{"formula": "silicon (Si)", "sg": "Fd-3m", "case": "interstitial Si at the Frank partial of interstitial type, Burgers vector 1/3⟨111⟩, line along ⟨110⟩, fault plane (111), core structure: 5/7 ring, with every atom fourfold, one defect per 15.4 Å of line", "xc": "DFT-r2SCAN", "remark": "not checked against measurements", "transition level above the bulk valence band (+2/+1, in the bulk) [eV]": 0.42, "transition level above the bulk valence band (+1/0, in the bulk) [eV]": 0.47}
{"formula": "GaAs", "sg": "F-43m", "case": "interstitial Zn at the Ga core of the 90° Shockley partial, Burgers vector 1/6⟨112⟩, line along ⟨110⟩, glide plane (111), core structure: glide set, with the double-period reconstruction, one defect per 16.0 Å of line", "xc": "HSE06 on r²SCAN geometries", "remark": "not checked against measurements; includes the potential of a charged line, which depends on the cell", "transition level above the bulk valence band (+2/0, at the core) [eV]": 0.82}
{"formula": "SiC", "sg": "P63mc", "case": "Si vacancy at the C core of the basal 90° Shockley partial, 4H polytype, Burgers vector 1/3⟨1-100⟩, line along ⟨11-20⟩, glide plane (0001), core structure: glide set, with the double-period reconstruction, one defect per 12.3 Å of line", "xc": "HSE06 on r²SCAN geometries", "remark": "not checked against measurements; a neighbour fills the vacancy at the core or in the bulk", "transition level above the bulk valence band (+2/+1, in the bulk) [eV]": 1.31, "transition level above the bulk valence band (+1/-1, in the bulk) [eV]": 2.05, "transition level above the bulk valence band (-1/-2, in the bulk) [eV]": 2.41, "transition level above the bulk valence band (-2/-3, in the bulk) [eV]": 2.68}